Q: What does transition-state theory on ωB97M-V//r²SCAN+rVV10 give for the reaction O-[C3H9Si]* + GaMe3 → O-GaMe2* + [C3H9Si]Me (GaMe3 = trimethylgallium) at a full inhibitor layer of (dimethylamino)trimethylsilane (bound by SiMe3(NMe2) + H* → SiC3H9* + C2H7N; 2.5 per nm²) on a-HfO₂ (6.7 OH/nm²) (1.19 nm² cell, gas at 10 Pa) (remark: not checked against measurements; one patch of a glass that a learned potential made; with estimated vibrations)?
A: The log10 of the surface reaction rate constant relative to the adsorbed state, k in s⁻¹, T = 250 °C is -12.0.

Q: What does optB88-vdW//r²SCAN+rVV10 give for the reaction C2H5O* → C2H4O + H* at a full inhibitor layer of ethanol (bound by EtOH → C2H5O* + ½ H2; 6.7 per nm²) on clean TiN(100) (1.78 nm² cell) (remark: r2SCAN+rVV10 missed its lab check on layers' densities and losses; a structure isn't fully relaxed; an approximate top, which may be no true saddle; the reference surface relaxed to a lower form; the saddle may be that of another motion)?
A: The activation energy is 2.85 eV.

Q: What does transition-state theory on rev-vdW-DF2//r²SCAN+rVV10 give for the reaction MoOF4 → MoOF3* + F* at a full inhibitor layer of acetic acid (bound by AcOH → C2H3O2* + ½ H2; 7.4 per nm²) on clean (110) surface of tungsten (1.48 nm² cell, gas at 10 Pa) (remark: not checked against measurements; an unconfirmed saddle; each molecule is taken to wait as the bound ion; its electronic state is in doubt; the inhibitors move aside, over an unknown barrier; the top may be a constrained point on the way into the layer; with estimated vibrations)?
A: The lg(k_rev/s⁻¹), T = 400 °C is 0.5.

Task: estimate the transition-state theory on optB88-vdW//r²SCAN+rVV10 result for the reaction O-H* + Ru(EtCp)2 → O-Ru(EtCp)* + EtCpH (Ru(EtCp)2 = bis(ethylcyclopentadienyl)ruthenium) at a full inhibitor layer of trimethoxy(propyl)silane (bound by Si(nPr)(OMe)3 + H* → SiC5H13O2* + CH4O; 2.8 per nm²), less one molecule per cell, on a-SiO₂ (4.1 OH/nm²) (1.45 nm² cell, gas at 10 Pa) (remark: not checked against measurements; one patch of a glass that a learned potential made; the slab has a lower form; with estimated vibrations).
Answer: log10 of the rate coefficient for desorption of the gaseous product in s⁻¹ at 250 °C 7.1 and log10 of the reactive sticking probability at 250 °C -18.7